Simulation summary

methylated amorphous SiO2 with 2.8 × 10¹⁴ Si-CH3/cm² and 1.4 × 10¹⁴ OH/cm² (SiOCH model), GeH4 adsorbed, 1.45 nm² of surface per supercell by r2SCAN+rVV10 (remark: not checked against measurements; one patch of a glass that a learned potential made; the slab may have a lower form) → molecular E_ads, negative for exothermic adsorption -0.29 eV
third transition state in the aqueous cleavage of the Si-N bond of SiF3-N(SiH3)2 (a cluster model of silicon nitride) by F⁻, 3 further explicit waters, etchant at 1 mol/L, associative path; at this point: 3 H transfers by B3LYP-D4/C-PCM → internuclear distance of the scissile Si–N bond to the leaving group 1.925 angstrom, abs(ν_imag) 678 cm^-1
zincblende gallium(III) phosphide, magnesium on the gallium site by DD-RSH-CAM + a hydrogenic model with r2SCAN's band mass (remark: this method missed its lab check) → trap level Et − Ev (0/-1) 0.06 eV, trap depth Ec − Et (0/-1) 2.25 eV [lab value: GaP (F-43m): defect level above the valence band 0.06 eV (for Mg, acceptor)]
monoclinic ZrO2(-111) hydroxylated to 4.5 bridged OH groups/nm², C atom (in C12H33HfN4; bonded to 2 H, N and C; one of 4 alike) of reacted Hf(NEtMe)4 (turned into C12H33HfN4 (with H from the slab, on O and Zr)), surface coverage 0.75 nm⁻² by HSE06 ΔSCF on r2SCAN+rVV10 geometries (remark: not checked against measurements; other products may be lower) → EB(C 1s) − EB(C 1s of C bonded to 2 H, N and C in gas-phase Hf(NEtMe)4) -0.43 eV
wurtzite aluminum nitride (space group P63mc, hexagonal), carbon on the aluminum site, most stable geometry for each charge state by r²SCAN (remark: not checked against measurements) → trap level Et − Ev (+1/0) 3.21 eV, rate of change with pressure of ET − EV for the (+1/0) level 37 meV/GPa, pressure coefficient of the (+1/0) transition level relative to the conduction band, as depth below the CBM 5 meV/GPa
Rh(C2H4)(PF3)2 adsorbed on the Al/Rh termination of RhAl(110) by RPBE//rev-vdW-DF2 (remark: the same calculation in rev-vdW-DF2 missed its lab check) → ΔEf (vs. Rh(s), CH4(g), HF(g), PH3(g), H2(g)) -1.10 eV
process BHCl(g) + e⁻ → BCl(g) + H⁺(g) + 2e⁻ by B2GP-PLYP-D3(BJ)//ωB97X-D3(BJ) (remark: not checked against measurements) → 0 K thermochemical limit for the reaction 16.34 eV
amorphous In-Ga-Zn oxide (In:Ga:Zn = 10:1:1), In atom (bonded to 6 O at 2.07 to 2.33 Å), defect-free, quenched sample 2 by r²SCAN (remark: such values missed their lab check, which had only other elements; a learned potential made the glass) → ¹¹⁵In nuclear quadrupole coupling constant (C_Q) 203 MHz, asymmetry parameter η of the electric field gradient tensor 0.37